- freestanding anatase-phase (I41/amd) TiO2 nanosheet with (100) faces and 8 cation layers, 2×1 cell, with 3 × (O added as a peroxide) on each face per 72 Å² cell: r2SCAN+rVV10 (remark: not checked against measurements) surface peroxide O mean bond length, 2-fold cation coordination 2.02 Å, average net Bader charge of peroxide oxygen bonded to 2 cations at the surface -0.55 e, surface peroxide O mean bond length, 3-fold cation coordination 2.15 Å, average net Bader charge of peroxide oxygen bonded to 3 cations at the surface -0.65 e